Calculated properties

hexagonal La2O3 [P-3m1], Ge on La's site next to Y on La's site, charge +1, atom: O with 1 Ge at 1.81 Å, 1 Y at 2.28 Å and 2 La at 2.48 to 2.49 Å, 1.8 Å from the defect by r²SCAN => ground-state Bader charge of O -1.40 e, change in O Bader charge relative to the perfect crystal -0.03 e
monoclinic HfO2 [P21/c, no. 14], complex of a niobium-for-hafnium substitution and an indium-for-hafnium substitution (NbHf–InHf), in the q = 0 charge state by r²SCAN => partial charge q from Bader analysis of one O atom 3.1 Å away from the defect center, the lower in signed value of 2 types there -1.34 e, mean Bader charge on the 2 O atoms in the higher-valued of 2 groups at 3.1 Å from the defect centre -1.26 e, Bader atomic charge at a single Hf site (distance to defect centre: 3.2 Å) 2.65 e, Bader atomic charge at a single O site (distance to defect centre: 3.3 Å) -1.26 e, Bader atomic charge at a single O site (distance to defect centre: 3.8 Å) -1.33 e, Bader atomic charge at a single O site (distance to defect centre: 3.9 Å) -1.34 e
SiO2(101) (α-cristobalite, single SiOH: 4.9 nm⁻²), surface O atom (bonded to Si; 2.8 Å below the adsorbate-free surface's top heavy atom) beside adsorbed atomic F, adsorbed at a surface density of 0.61 × 10¹⁴ per cm² by r²SCAN on r²SCAN+rVV10 geometries (remark: at best metastable, as a reacted form is lower; a bond of the surface opens) => ground-state Bader charge of O -0.93 e, ground-state spin moment localized on O 0.67 μB
hydroxylated m-ZrO2(-111) termination (per nm²: 2.3 terminal OH, 2.3 μ-OH, 2.3 H2O), surface O atom (bonded to 3 Zr, and to Zn of the adsorbate; 1.9 Å below the adsorbate-free surface's top heavy atom) beside the adsorbed product of the step O-H* + ZnEt2 → O-ZnEt* + C2H6, adsorbed at a surface density of 0.75 × 10¹⁴ per cm² by r²SCAN on r²SCAN+rVV10 geometries (remark: the product may have lower forms) => ground-state Bader charge of O -1.34 e, Q_Bader of O (final state, incl. core-hole charge) -0.83 e
HfZrO4 [Pc, no. 7], complex of a strontium-for-hafnium substitution and a silicon-for-hafnium substitution (SrHf–SiHf), polar orthorhombic phase, Hf and Zr in alternate (001) planes, charge -2, atom: O with 1 Si at 1.66 Å, 1 Zr at 2.16 Å and 1 Sr at 2.46 Å, 1.7 Å from the defect by r²SCAN => ground-state Bader charge of O -1.52 e, change in O Bader charge relative to the perfect crystal -0.20 e
bare α-Al2O3(0001), O atom (bonded to C and Ti, and to Al of the surface; one of 3 alike) of intact adsorbed Ti(OMe)4, coverage 0.73 per nm² by r²SCAN on r²SCAN+rVV10 geometries => ground-state Bader charge of O -1.29 e, Q_Bader of O (final state, incl. core-hole charge) -0.77 e, Bader electrons gained by the adsorbate upon core-hole creation (overestimates the charge transfer) 0.19, range of initial-state O 1s core-level shifts among like atoms (max − min) 0.05 eV
ZnO(0001) (wurtzite, hydroxylated, 5.6 bridging OH/nm²), surface O atom (bonded to H and 2 Zn; 0.2 Å above the adsorbate-free surface's top heavy atom; one of 2 alike) beside the adsorbed product of the step O-H* + AlMe2(OiPr) → O-AlMe(OiPr)* + CH4, adsorbed at a surface density of 0.92 × 10¹⁴ per cm² by r²SCAN on r²SCAN+rVV10 geometries (remark: the slab has an unscreened polarization field; the product may have lower forms) => ground-state Bader charge of O -1.27 e, Q_Bader of O (final state, incl. core-hole charge) -0.83 e, range of initial-state O 1s core-level shifts among like atoms (max − min) 0.12 eV